Calculations on CaPbSSe in R3m with HLE17 yield an electron effective mass of 0.32 mₑ.
With r2SCAN, we obtain for monoclinic Hg2Zn2SeS3 in C2 an electron effective mass of 0.09 mₑ.
With r2SCAN+rVV10, we obtain for monoclinic Sn4Si3Ge3 in Cm (remark: doubtful: the gap is so narrow that the bands may be inverted) an electron effective mass of 0.14 mₑ.
Calculations on monoclinic SrGa4Se7 in C2/c with r2SCAN yield an electron effective mass of 0.23 mₑ.
With r2SCAN, we obtain for orthorhombic Pb3MgSeTe3 in Amm2 an electron effective mass of 0.16 mₑ.
Calculations on triclinic LiCuGa2SeS3 in P1 with r2SCAN yield an electron effective mass of 0.23 mₑ.
Calculations on orthorhombic InAsO4 in Cmcm with PBEsol yield an electron effective mass of 0.28 mₑ.
With PBEsol, we obtain for Li2O in Fm-3m (+1.5% uniaxial strain along [111]) an electron effective mass of 0.51 mₑ.
With PBEsol, we obtain for Rb2HfIBr5 in I4mm (remark: doubtful) an electron effective mass of 1.13 mₑ.
Calculations on HfTi3Rh4As4 in P-43m with PBEsol yield an electron effective mass of 0.60 mₑ.
Calculations on trigonal CsRbSF6 in P3m1 with r2SCAN (remark: doubtful) yield an electron effective mass of 1.13 mₑ.
Calculations on hexagonal Zn3SeTe2 in P63mc with PBEsol yield an electron effective mass of 0.09 mₑ.
With LDA, we obtain for monoclinic Mo3S5Te in Cm an electron effective mass of 0.75 mₑ.
With PBEsol, we obtain for RbNaCdS2 in I-4m2 an electron effective mass of 0.23 mₑ.
Calculations on cubic NaLaRuH6 in F-43m with r2SCAN+SOC yield an electron effective mass of 0.76 mₑ.
Calculations on monoclinic CdHg3Te3Se in Cm with HISS yield an electron effective mass of 0.04 mₑ.
With r2SCAN, we obtain for BaSc2ZnSe5 in I4/mcm (remark: doubtful) an electron effective mass of 0.50 mₑ.
Calculations on trigonal Mg2CdHgTe4 in P3m1 with PBEsol yield an electron effective mass of 0.07 mₑ.
Calculations on Mg2CdZnSe2S2 in Cm with r2SCAN yield an electron effective mass of 0.20 mₑ.
Calculations on monoclinic Sr2ZnAsSb in P21/m with rev-vdW-DF2 yield an electron effective mass of 0.45 mₑ.
With r2SCAN, we obtain for rhombohedral PbCdSTe in R3m an electron effective mass of 0.18 mₑ.
With r2SCAN, we obtain for YRhTe in F-43m an electron effective mass of 0.14 mₑ.
Calculations on monoclinic ZnThBr6 in C2/m with HSE06+D3(BJ) yield an electron effective mass of 0.53 mₑ.
Calculations on Zn2Ga3ScO8 in R-3m with r2SCAN yield an electron effective mass of 0.28 mₑ.
With PBEsol, we obtain for orthorhombic Ga2In5P7 in Imm2 an electron effective mass of 0.06 mₑ.
Calculations on Na3Ag3Sb2 in R-3m with r2SCAN (remark: doubtful) yield an electron effective mass of 0.19 mₑ.
Calculations on monoclinic ZnCd4SSeTe3 in Cm with r2SCAN yield an electron effective mass of 0.10 mₑ.
Calculations on YGaO3 in R-3c with r2SCAN yield an electron effective mass of 0.53 mₑ.
With r2SCAN, we obtain for Cs2KMoBr3F3 in Fmm2 (remark: doubtful) an electron effective mass of 1.17 mₑ.
With r2SCAN+D3(BJ), we obtain for MgIn2SnO6 in P-3m1 an electron effective mass of 0.18 mₑ.
With PBEsol, we obtain for tetragonal Ba2AuInO4 in P4/mmm an electron effective mass of 0.28 mₑ.
Calculations on SrGeTe2 in R-3m with LDA yield an electron effective mass of 0.18 mₑ.